Computed values

CdAlSbSe (Pca2_1, no. 29) was studied in HSE06, with r²SCAN's spin-orbit correction, where its calculated absorber band gap in the cell equals 1.55 eV.
Within r2SCAN meta-GGA, Ta2OsSi (P4_2/n, no. 86) is found to have a mean atomic volume of 16 Å³/atom.
Zn3FeO4 (P1, no. 1) was studied in r²SCAN+U, where its mass per unit volume equals 5.49 g/cm3, its decomposition energy ΔEd (compound minus competing phases) equals 26 meV/atom and its DOS at the Fermi level equals 0.03 per eV per atom.
WBe2C2 (P-3m1, no. 164) was studied in r2SCAN meta-GGA, where its E_form equals -0.1 eV per atom.
Within r²SCAN+rVV10, MgVN2 (P2_1/c, no. 14) is found to have an E_form of -1.1 eV per atom.
Within r²SCAN+rVV10, BiRu3O9 (P3c1, no. 158) is found to have a mean atomic volume of 12 Å³/atom.
Ni3Fe6TeO15 (R3, no. 146) was studied in r²SCAN+U, where its mean atomic volume equals 10 Å³/atom.
Gd2NbO5 (P4mm, no. 99) was studied in r2SCAN meta-GGA, where its max. atomic moment equals 6.88 μB, its spontaneous magnetization equals 0.00 T, its absolute value of the spin polarization at EF equals 0.00 % and its energy of the lowest non-ferromagnetic order relative to the ferromagnetic state equals -16 meV per magnetic atom.
Within r²SCAN+U, NiPd2F6 (Pnnm, no. 58) is found to have a mass per unit volume of 5.45 g/cm3 and a decomposition energy ΔEd (compound minus competing phases) of 17 meV/atom.
MnZn2As2 (P4_2/nmc, no. 137) was studied in r²SCAN+DMFT at 600 K with a fixed double counting, paramagnetic, where its DMFT spectral gap in the paramagnetic state equals 0.0 eV, its largest unscreened (instantaneous) local moment along one axis within DMFT equals 4.12 μB and its max. long-lived local moment mz (DMFT, PM phase) equals 4.03 μB.
MgTaO3 (I-4m2) was studied in r2SCAN meta-GGA, where its E_form equals -2.7 eV per atom.
TiP3N6 (P1, no. 1) was studied in r²SCAN+rVV10, where its net magnetic moment μ equals 0.1 μB per atom.
CaSi10N14 (P3m1, no. 156) was studied in HSE06 hybrid DFT, where its calculated Eg^dir equals 1.64 eV.
Ti6NH (P-31c, no. 163) was studied in r2SCAN meta-GGA, where its mean atomic volume equals 14 Å³/atom.
Ni2FeGaMo2O8 (Pmma) was studied in r²SCAN+U, where its calculated Eg^dir equals 1.77 eV.
Within r2SCAN meta-GGA, HfZr3W2Re6 (Cm, no. 8) is found to have a net magnetic moment μ of 0.0 μB per atom.